Calculated properties

Crystal	Space group	Theory	Density of states within about 0.2 eV of the Fermi level [states/eV per atom]
Sb3Se4	R-3m	HSE06+D3(BJ)	0.345